DFT results

DFT-r2SCAN run on hexagonal perovskite Ba5Ta4O15 finished: net spin moment = 0.00 μB/atom
r2SCAN+DMFT at 600 K with a fixed double counting, paramagnetic run on Co14Al (P42/mnm), double counting: fixed, kelvin: 600 finished: DMFT spectral gap in the paramagnetic state = 0.0 eV
DFT-HSE06 run on InGa2AlO6 (Pna21) finished: computed direct gap E_g^dir = 4.23 eV
DFT-r2SCAN run on Pt5AgSi (P4/mmm), (112) surface finished: surface energy per unit area = 1.53 J m-2
DFT-r2SCAN run on rhombohedral PtCu6 (R-3m) finished: cell volume per atom = 12.1 Å^3/atom
DFT-r2SCAN run on hexagonal ZrFe3 (P63/mmc) finished: particle elongation (Gibbs–Wulff construction) = 1, flatness of the Wulff polyhedron = 1, percentage area of the main crystallographic form in the equilibrium habit = 26 %, weighted surface energy of the Wulff shape = 2.35 J m-2, formation energy of a 5 nm nanoparticle = 0.125 eV atom⁻¹, equilibrium crystal shape (ECS) sphericity Ψ = 0.98
DFT-r2SCAN run on trigonal MoGaGe(11-21) (P3212) finished: electron work function = 4.51 eV
DFT-r2SCAN run on MgHfCo4 (F-43m), (110) surface finished: surface energy per unit area = 2.25 J m-2
DFT-r2SCAN run on Zr2GaN (P63/mmc) finished: mass density = 6.86 g/cm^3, energy relative to competing phases = 69 meV atom⁻¹, energy of cohesion = 6.02 eV atom⁻¹, DOS at the Fermi level = 0.31 per eV per atom
DFT-r2SCAN run on tetragonal NbAs (I41md) finished: formation enthalpy = -0.80 eV atom⁻¹
DFT-r2SCAN run on ErPt7 (Fm-3m), (331) surface finished: surface energy per unit area = 1.82 J m-2
r2SCAN+rVV10 run on monoclinic PbGeS2(010) (P21/c) finished: surface energy per unit area = 0.26 J m-2